Calculated properties

| crystal | symmetry | case | theory | remark | result |
|---|---|---|---|---|---|
| RhMnNi<sub>2</sub>Se<sub>8</sub> | C2/m | at 2 GPa | vdW-DF2 | not the ground state | density of states within about 0.4 eV of the Fermi level 0.464 states/eV per atom; spin polarisation near the Fermi level -14.34 %; largest spin moment on one atom 2.610 μB |
| HfZrV<sub>6</sub>Ge<sub>4</sub> | Amm2 | - | PBEsol | doubtful: the average over energy may be far from the value at the Fermi level itself, and can even change the other way | density of states within about 0.4 eV of the Fermi level 0.572 states/eV per atom |
| W18O49 | P2/m | - | BLYP | - | density of states within about 0.4 eV of the Fermi level 0.187 states/eV per atom |
| Ba<sub>2</sub>Ir<sub>3</sub>O<sub>8</sub> | C2/m | +1.2% biaxial strain in the (001) plane | EV93 | doubtful: the average over energy may be far from the value at the Fermi level itself, and can even change the other way | density of states within about 0.4 eV of the Fermi level 0.471 states/eV per atom |
| Al<sub>5</sub>Ga<sub>3</sub>P<sub>4</sub>As<sub>4</sub> | P1 | -1.5% uniaxial strain along [100] | mBEEF | - | density of states within about 0.4 eV of the Fermi level 0.263 states/eV per atom |
| WPO<sub>4</sub> | Cmcm | at 15 GPa | r2SCAN | doubtful: a missing or small moment may come from starting with too little spin, or none | density of states within about 0.4 eV of the Fermi level 0.514 states/eV per atom |
| Rh2Pt4In7Sn | Pm | - | HSE12 | - | density of states within about 0.4 eV of the Fermi level 0.367 states/eV per atom |
| D8m W<sub>5</sub>Si<sub>3</sub> | - | at 12 GPa | r2SCAN+SOC | - | density of states within about 0.4 eV of the Fermi level 0.505 states/eV per atom |
| CaIn<sub>5</sub>O<sub>8</sub> | F-43m | at 15 GPa | MS2 | - | density of states within about 0.4 eV of the Fermi level 0.078 states/eV per atom |
| La<sub>2</sub>Pt<sub>8</sub>NiPd | P6<sub>3</sub>/mmc | - | r2SCAN+rVV10 | - | density of states within about 0.4 eV of the Fermi level 0.685 states/eV per atom; energy relative to the P-6m2 order -0.175 meV/atom |
| Co<sub>3</sub>NiIn<sub>12</sub> | Amm2 | at 3 GPa | r2SCAN | - | density of states within about 0.4 eV of the Fermi level 0.402 states/eV per atom |
| V<sub>8</sub>Ga<sub>4</sub>BC<sub>3</sub> | R3m | -1.6% biaxial strain in the (0001) plane | PBEsol | - | density of states within about 0.4 eV of the Fermi level 0.492 states/eV per atom; energy relative to the unstrained cell 6.999 meV/atom; mean in-plane stress, positive in tension -5.931 GPa |
| MgNi<sub>2</sub> | Pnma | - | PBEsol+SOC | - | density of states within about 0.4 eV of the Fermi level 1.060 states/eV per atom |
| Nb<sub>3</sub>TiSi<sub>2</sub>Sn<sub>2</sub> | P-6m2 | - | HSE06 | - | density of states within about 0.4 eV of the Fermi level 0.421 states/eV per atom |
| Pd<sub>3</sub>NiSn<sub>2</sub>Sb<sub>6</sub> | R-3 | +1% biaxial strain in the (10-10) plane | PBEsol | - | density of states within about 0.4 eV of the Fermi level 0.436 states/eV per atom; energy relative to the unstrained cell 1.205 meV/atom; mean in-plane stress, positive in tension 0.892 GPa |
| ordered BaSn<sub>0.75</sub>Ge<sub>2.25</sub> | Cm | +1.6% uniaxial strain along [001] | PBEsol | - | density of states within about 0.4 eV of the Fermi level 0.431 states/eV per atom; energy relative to the unstrained cell 1.505 meV/atom; uniaxial stress, positive in tension 1.146 GPa |
| SnSi<sub>6</sub>C<sub>3</sub>Ge<sub>4</sub> | R3m | - | PBEsol | - | density of states within about 0.4 eV of the Fermi level 0.117 states/eV per atom |
| Ti4CoAu8Al3 | P4/mmm | at 8 GPa | r2SCAN | - | density of states within about 0.4 eV of the Fermi level 0.576 states/eV per atom; spin polarisation near the Fermi level -2.04 %; largest spin moment on one atom 1.981 μB |
| Ca<sub>2</sub>SiTe<sub>4</sub> | Imma | Imma order with 62% unlike pairs | HSE06 | - | density of states within about 0.4 eV of the Fermi level 0.220 states/eV per atom |
| TiAl<sub>2</sub> | I4<sub>1</sub>/amd | +0.75% biaxial strain in the (001) plane | r2SCAN | - | density of states within about 0.4 eV of the Fermi level 0.419 states/eV per atom; energy relative to the unstrained cell 1.283 meV/atom; mean in-plane stress, positive in tension 1.821 GPa |
| Pt3NiTe8 | R-3m | on the lattice of Pt3NiSe8 | r2SCAN+D3(BJ) | - | density of states within about 0.4 eV of the Fermi level 0.448 states/eV per atom |
| Mg<sub>2</sub>ScWO<sub>6</sub> | R3 | R3 order with 100% unlike pairs | WC | - | density of states within about 0.4 eV of the Fermi level 0.543 states/eV per atom |
| AsSe | Cmc2<sub>1</sub> | at 4.5 GPa | r2SCAN+D3(BJ) | - | density of states within about 0.4 eV of the Fermi level 0.334 states/eV per atom |
| Ir<sub>3</sub>Fe | Cmcm | +2% biaxial strain in the (001) plane | N12 | - | density of states within about 0.4 eV of the Fermi level 1.160 states/eV per atom; largest spin moment on one atom 2.247 μB |
| CoSe | Fm-3m | - | LDA | - | density of states within about 0.4 eV of the Fermi level 1.433 states/eV per atom; highest zone-centre vibration of the computed cell 201.6 cm⁻¹ |
| Ti<sub>5</sub>Au<sub>7</sub> | C2/m | - | PBEsol+SOC | - | density of states within about 0.4 eV of the Fermi level 1.029 states/eV per atom; largest spin moment on one atom 0.448 μB; largest orbital moment on one atom, in size 0.008 μB |
| Ti<sub>5</sub>Cr<sub>3</sub>C<sub>2</sub>N<sub>2</sub> | C2 | on the lattice of Ti5Mo3C2N2 | PBEsol | - | density of states within about 0.4 eV of the Fermi level 0.802 states/eV per atom; spin polarisation near the Fermi level 5.04 %; largest spin moment on one atom 1.066 μB |
| AgCu2O4 | Imma | -1.5% biaxial strain in the (010) plane, other dimensions held | MS0 | - | density of states within about 0.4 eV of the Fermi level 0.414 states/eV per atom |
| ZrPt<sub>2</sub>Ge<sub>3</sub> | I4/mmm | - | PBEsol | - | density of states within about 0.4 eV of the Fermi level 0.388 states/eV per atom |
| HfTiV<sub>2</sub>Se<sub>2</sub>Te<sub>6</sub> | P1 | - | HSE06+D3(BJ) | - | density of states within about 0.4 eV of the Fermi level 0.277 states/eV per atom; spin polarisation near the Fermi level 29.61 %; largest spin moment on one atom 1.835 μB |
| Sc6CuAuAl4 | I4/mmm | - | r2SCAN | - | density of states within about 0.4 eV of the Fermi level 0.625 states/eV per atom; shear modulus (Hill average) 43.17 GPa; Young's modulus (Hill average) 111.3 GPa; elastic constant C11 173.8 GPa; elastic constant C12 20.16 GPa; elastic constant C13 75.86 GPa |
| Pt<sub>4</sub>ZnO<sub>8</sub> | R-3m | on the lattice of Ni4ZnO8 | PBEsol | - | density of states within about 0.4 eV of the Fermi level 0.477 states/eV per atom |